Crystal	System	Theory	Remark	Decadic logarithm of the reactive sticking coefficient at 300 °C in the absence of blocking by the layer
*MoO<sub>2</sub>Cl<sub>2</sub> → *MoO<sub>2</sub>Cl + *Cl on Mo(110) predosed with hydrogen to 10.7 atoms nm⁻²	simulation cell of 1.12 nm² in the surface plane	harmonic transition-state theory on r2SCAN+rVV10//rev-vdW-DF2	the same calculation in rev-vdW-DF2 missed its lab check on clean surfaces' barriers; may be too fast, as any rise to the separated fragments isn't counted	0.0
the reaction Ru(acac)2(CO)2* → Ru(CH3C(O)CHC(CH2)O)(acac)(CO)2* + H* on Ru(0001) precovered with 5.0 H per nm²	1.59 nm² cell, acac: acetylacetonate	harmonic transition-state theory on r2SCAN+rVV10//rev-vdW-DF2	the same calculation in rev-vdW-DF2 missed its lab check on clean surfaces' barriers; the search may have missed a lower arrangement of the layer; any barrier to entering the layer is left out; may be too fast, as any rise to the separated fragments isn't counted	0.0